Computed values

FeMnSb2 (P-3m1, trigonal) was studied in PBE, where its calculated density equals 7.99 g/cm3, its energy relative to competing phases equals 28 meV atom⁻¹, its crystal binding energy relative to isolated atoms equals 3.54 eV/atom and its density of states at the Fermi energy equals 0.54 per eV per atom.
Within r2SCAN, Pd2RhEu2Si3 (Amm2, orthorhombic) is found to have a formation energy of -0.9 eV/atom.
Within r2SCAN+rVV10, PbLi2GeS4 (I-42m, tetragonal) is found to have an atomic volume of 21 Å^3/atom.
Within r2SCAN, TaB4 (tantalum tetraboride) (C2/m, monoclinic) is found to have a calculated density of 9.06 g/cm3, a crystal binding energy relative to isolated atoms of 6.88 eV/atom and a density of states at the Fermi energy of 0.198 per eV per atom.
Ru2SiB2 (I4/mmm, tetragonal) was studied in r2SCAN, where its net magnetic moment μ equals 0.0 μB/atom.
IrNiBa2O6 (Fm-3m, cubic) was studied in r2SCAN, where its atomic volume equals 13 Å^3/atom.
Within r2SCAN, TcFeBa2O6 (P6_3mc, hexagonal) is found to have a calculated density of 6.39 g/cm3, an energy relative to competing phases of 21 meV atom⁻¹, a crystal binding energy relative to isolated atoms of 5.55 eV/atom and a density of states at the Fermi energy of 0.34 per eV per atom.
Th2LaPS4 (Pna2_1, orthorhombic) was studied in r2SCAN+rVV10, where its formation energy equals -2.2 eV/atom.
As measured, GaSb0.5As0.5 (alloy, F-43m) has a band gap of 0.81 eV. chalcopyrite GaSb0.5As0.5 was studied in HSE06, where its theoretical energy band gap equals 1.1 eV.
PtLaGe (P-6m2, hexagonal) was studied in r2SCAN, where its formation energy equals -1.2 eV/atom.
Sr2TaO6B (P2_1/m, monoclinic) was studied in r2SCAN, where its net magnetic moment μ equals 0.0 μB/atom.
Fe3Na5O8 (P-1, triclinic) was studied in r2SCAN+U, where its atomic volume equals 11 Å^3/atom.
VMnO3 (Im-3, cubic) was studied in r2SCAN, where its atomic volume equals 10 Å^3/atom.
V3Ni20B6 (Fm-3m) was studied in r2SCAN, where its atomic volume equals 10 Å^3/atom.
Within r2SCAN, ScFe6Ga6 (Immm) is found to have a formation energy of -0.2 eV/atom.
CaCr2As2 (I4/mmm) was studied in r2SCAN, where its calculated density equals 5.03 g/cm3, its energy relative to competing phases equals 36 meV atom⁻¹, its crystal binding energy relative to isolated atoms equals 3.61 eV/atom and its density of states at the Fermi energy equals 0.48 per eV per atom.
NdTmS3 (P21/m) was studied in r2SCAN+rVV10, where its bulk elastic modulus equals 87 GPa.
Within r2SCAN, ScCoRhGa4 (P4/mmm) is found to have an atomic volume of 15 Å^3/atom.
IrRhEu2 (Amm2, orthorhombic) was studied in PBE, where its net magnetic moment μ equals 3.3 μB/atom.
AuSiP (P213) was studied in r2SCAN, where its calculated density equals 6.91 g/cm3, its energy relative to competing phases equals 236 meV atom⁻¹ and its crystal binding energy relative to isolated atoms equals 3.83 eV/atom.
In the lab, Cu2CdGeS4 (orthorhombic, Pmn21) shows a band gap of 2.05 eV and a density of 4.6 g/cm³ (calculated from X-ray cell). stannite copper cadmium germanium sulfide was studied in HSEsol, where its theoretical direct band gap equals 1.69 eV, its calculated density equals 4.72 g/cm3 and its energy relative to competing phases equals -19 meV atom⁻¹.
Within PBE, Hf4GaSe8 (F-43m, cubic) is found to have an atomic volume of 25 Å^3/atom.
Within r2SCAN+rVV10, Bi2Pb5O8 (P4mm, tetragonal) is found to have an atomic volume of 19 Å^3/atom.
Tl4V2O7 (thallium pyrovanadate) (P-3m1, trigonal) was studied in HSE06, where its theoretical energy band gap equals 3.3 eV.
Ir3Ce (Pm-3m, cubic) was studied in PBE, where its formation energy equals -0.5 eV/atom.
BiMn3Sb2 (Cmcm, orthorhombic) was studied in r2SCAN, where its highest magnetic moment on any atom equals 3.98 μ_B, its saturation magnetization equals 0.98 T, its magnitude of the spin polarization at the Fermi level equals 8 % and its ferromagnetic stabilization energy relative to the lowest competing magnetic order equals 82 meV per magnetic atom.
Within PBE, Ga5IrU (P4/mmm, tetragonal) is found to have a net magnetic moment μ of 0.0 μB/atom.
Within r2SCAN, Hf3ZrO8 (P1) is found to have a formation energy of -3.8 eV/atom.
CoCuYSrO5 (P4mm, tetragonal) was studied in r2SCAN, where its theoretical energy band gap equals 0.5 eV.
Within r2SCAN, IrWB4 (Pmmn, orthorhombic) (nonmagnetic calculation) is found to have a formation energy of -0.3 eV/atom.
Within r2SCAN+rVV10, BaCsSb (Pnma, orthorhombic) is found to have a calculated density of 4.59 g/cm3, an energy relative to competing phases of -42 meV atom⁻¹ and a crystal binding energy relative to isolated atoms of 2.95 eV/atom.
Within r2SCAN0, AlKSi2O6 (I4_1, tetragonal) is found to have a theoretical energy band gap of 7.9 eV.